Simulation summary

reduced-density amorphous InGaZnO₄ (ρ = 5.24 g cm⁻³), H atom (neighbours Zn at 1.67 Å (which has 3 O), In at 1.89 Å (2 O); nearest O at 2.85 and 2.98 Å) at an O vacancy holding one H (charge -1; as H on metal; the missing O was bonded to 2 In and 2 Zn; nearest metals In at 1.5 Å, In at 2.1 Å, Zn at 2.5 Å, Zn at 2.6 Å and Ga at 3.9 Å) / r²SCAN (remark: such values missed their lab check, which had only other elements; a learned potential made the glass; metals trap two of the electrons, and in HSE06 such forms are almost never as stable as charge +1) / ²H quadrupole coupling constant C_Q 0.076 MHz / quadrupolar asymmetry parameter η_Q 0.11
amorphous mixed oxide of indium, gallium and zinc in the atomic proportions 2:1:2, H atom (neighbours In at 1.75 Å (which has 4 O); nearest O at 2.89 and 2.96 Å) at an O vacancy holding one H (charge +1; as H on metal; the missing O was bonded to 2 In and 2 Zn; nearest metals In at 2.1 Å, In at 2.3 Å, Zn at 2.5 Å, Zn at 3.1 Å and In at 3.7 Å) / LAK on r2SCAN geometries (remark: such values missed their lab check, which had only other elements; a learned potential made the glass) / ²H quadrupole coupling constant C_Q 0.059 MHz / quadrupolar asymmetry parameter η_Q 0.07
amorphous In2O3, H atom (of a hydroxyl; nearest O at 0.982 and 1.92 Å; its O has In at 2.09 Å (which has 5 O), In at 2.40 Å (4 O), In at 2.49 Å (6 O)) at interstitial H (charge -1; as a hydroxyl; nearest metals In at 2.7 Å, In at 2.8 Å, In at 2.9 Å, In at 3.0 Å and In at 3.1 Å) / LAK on r2SCAN geometries (remark: such values missed their lab check, which had only other elements; a learned potential made the glass; it may ionize in a larger cell; metals trap two of the electrons, and in HSE06 such forms are almost never as stable as charge +1) / ²H quadrupole coupling constant C_Q 0.246 MHz / quadrupolar asymmetry parameter η_Q 0.03
amorphous In-Ga-Zn oxide (In:Ga:Zn = 2:3:1), H atom (of a hydroxyl; nearest O at 1.000 and 1.75 Å; its O has Ga at 2.01 Å (which has 5 O), Zn at 2.05 Å (5 O), Ga at 2.14 Å (5 O)) at interstitial H (charge -1; as a hydroxyl; nearest metals Zn at 2.5 Å, Ga at 2.5 Å, Ga at 2.6 Å, Ga at 2.8 Å and Ga at 3.2 Å) / LAK on r2SCAN geometries (remark: such values missed their lab check, which had only other elements; a learned potential made the glass; metals trap two of the electrons, and in HSE06 such forms are almost never as stable as charge +1) / ²H quadrupole coupling constant C_Q 0.192 MHz / quadrupolar asymmetry parameter η_Q 0.02